Q: What does r2SCAN+U+rVV10 give for CoAl(BO3)2 (R-3)?
A: The calculated band gap is 2.8 eV.